DFT results

amorphous InGaZnO4 of low density (4.75 g/cm³), Zn atom (bonded to 4 O; 2.86 Å from the defect) at an O vacancy (charge +2; the missing O was bonded to 1 Ga and 2 Zn; nearest metals Ga at 2.5 Å, Zn at 2.8 Å, Zn at 2.9 Å, In at 3.0 Å and Ga at 3.7 Å) / DFT-r2SCAN (remark: such values missed their lab check; a learned potential made the glass) / quadrupole coupling C_Q of ⁶⁷Zn 26.9 MHz / field-gradient asymmetry η 0.55
clean (110) surface of molybdenum, reaction [C4H9S]* + Hf(NMe2)4 → NMe2* + [C4H9S]Hf(NMe2)3 (Hf(NMe2)4 = tetrakis(dimethylamido)hafnium) at a full inhibitor layer of butanethiol (bound by BuSH → C4H9S* + ½ H2; 5.9 per nm²), A = 1.54 nm² per cell / rev-vdW-DF2//r²SCAN+rVV10 (remark: not checked against measurements; an inhibitor lifts off the surface, over an unknown barrier; from a constrained structure, not a true saddle) / transition-state energy (relative to the separated reactants) 6.45 eV / activation barrier (from the adsorbed state) 6.99 eV
Mg₃Ru₂ (space group P4₁32), r²SCAN geometry / DFT-r2SCAN / ballistic conductance per area (across the (001) plane) 0.221 ×10¹⁵ S/m² / ballistic conductance per area (across the (110) plane) 0.231 ×10¹⁵ S/m² / ballistic conductance per area (across the (111) plane) 0.245 ×10¹⁵ S/m²
extra indium atom in fluorosilicate glass (SiOF) with F content of 7%, charge state 0, averaged over the lowest-energy site in each cell / r²SCAN+rVV10 on r²SCAN geometries (remark: not checked against measurements; the glass is a bond-switching model) / solution energy (against bulk In) 2.08 eV / solution energy (against a free In atom) -0.56 eV
La₂O₃ (space group P-3m1), A-type structure, in tension along [0001], other stresses relaxed / DFT-r2SCAN (remark: this method missed its lab check) / ideal tensile strength (first peak of the true stress) 11.3 GPa / ratio of the ideal strength to the Young's modulus 0.124
monoclinic Ga₂O₃, nitrogen–vacancy defect pair (N(O)–V(Ga)), charge +3, spin 1/2, on the Ga site with 4 O at a mean 1.84 Å and the O site with 3 Ga at a mean 1.91 Å, about Cs symmetry, nucleus: O with 1 N at 1.33 Å and 1 Ga at 1.98 Å, 1.33 Å from the atom with the most spin, mean of 2 alike / r²SCAN on HSE06 geometries / quadrupole coupling eQVzz/h of ¹⁷O -14.6 MHz / net spin on the atom (in its Voronoi cell) 0.155 electrons
a-SiO₂ (4.1 OH/nm²) bearing O-WF₅* from O-H* + WF₆ → O-WF₅* + HF, reaction WF5* + H2 → WHF4* + HF, A = 1.45 nm² per cell / r²SCAN+rVV10 (remark: one patch of a glass that a learned potential made; the reference surface relaxed to a lower form; the slab has a lower form) / length of the new W-H bond in the product 1.69 Å
SiMe3(OH) adsorbed on bare CoSi2(111), ending in a Si-Co-Si trilayer, 0.91 intact molecules per nm² / r²SCAN+rVV10 / deformation energy of the surface 0.06 eV / deformation energy of the adsorbate 0.19 eV / interaction energy of the deformed adsorbate and surface -1.20 eV / nonlocal dispersion term of the adsorption energy -0.38 eV
BNB adsorbed on Ru(10-15) / rev-vdW-DF2 / net Bader charge on the adsorbate -0.53 e / work function change on adsorption (one adsorbate per 1.35 nm²) 0.07 eV / highest harmonic wavenumber of the adsorbate 1158 cm-1
Mo₃Al (space group Pm-3n), nitrogen interstitial defect / RPBE + defect scattering theory (remark: not checked against measurements) / residual resistivity in the dilute limit 37.4 μΩ cm per at.%
Al/F co-substituted rutile TiO₂ (1 Ti-site Al and 1 O-site F per 8 f.u.), (110) layer lattice-matched by strain to IrO₂, lowest in energy of the arrangements tried, Cm space group, parent rutile cell axes with a ≤ b / DFT (LDA) (remark: the same calculation in PBEsol on the r2SCAN+rVV10 structure missed its lab check) / optical permittivity along a 6.54 / optical permittivity along b 6.54 / optical permittivity along c 6.79
shorted Al₀.₇₅Sc₀.₂₅N thin-film capacitor (wurtzite structure, (0001) orientation) with ZrB₂(0001) electrodes terminated by zirconium, film thickness: 8 cation planes, alloy order: zigzag minority-cation chains, electrodes: AlB₂-type ZrB₂ strained to the film, interfaces: abrupt, single domain / r²SCAN+rVV10 (remark: this method missed its lab check; carriers spilled into the film in r2SCAN+rVV10, so barriers and fields reflect a pinned band edge, not the interface; includes any change in the interface's bonding) / change in the electron barrier on polarization switching (pointing away from the electrode minus toward it) -1.99 eV / change in the electron barrier on polarization switching (pointing away from the electrode minus toward it, scaled to a thick film) -1.79 eV / effective screening length -0.068 Å
HfSi₂ (space group Cmcm), silicon vacancy, Si (4c), 1NN: Si, 2.58 Å / PBEsol + defect scattering theory (remark: not checked against measurements) / residual resistivity in the dilute limit (averaged over directions) 38.5 μΩ cm per at.%
amorphous HfO₂ with 6.7 OH/nm², (cyclopentadienyl)tris(dimethylamido)hafnium adsorbed on a full inhibitor layer of benzenethiol (bound by PhSH + OH* → C6H5S* + H2O; 4.2 per nm²), A = 1.19 nm² per cell / optB88-vdW//r²SCAN+rVV10 (remark: not checked against measurements; one patch of a glass that a learned potential made) / molecular adsorption energy (negative if bound) -1.06 eV
the reaction H2O* → OH* + H* on Si-terminated tetragonal MoSi2(112) precovered with 7.3 O per nm², 1.24 nm² cell / harmonic transition-state theory on rev-vdW-DF2 (remark: this method missed its lab check on clean surfaces' barriers; the surface itself rearranges; the layer rearranges into a lower form than its reference; the layer has a lower arrangement that the search missed; the barrier may be too high, as the path starts above the reactants' lowest state; counts from the reactant's rearranged layer; the top may be too high, as its layer is in a higher form than the reactant's; may include a further rebuilding of the surface) / log10 of the forward rate constant in s⁻¹ (200 °C) 5.1 / log10 of the forward rate constant in s⁻¹ (300 °C) 6.6 / log10 of the forward rate constant in s⁻¹ (400 °C) 7.6 / log10 of the backward rate constant in s⁻¹ (300 °C, per site at unit coverages) -5.4
BMe3 adsorbed on bare Cu(111), coverage 1.14 per nm², intact / r²SCAN+rVV10 / net Bader charge on the adsorbate -0.07 e / work function change on adsorption -0.51 eV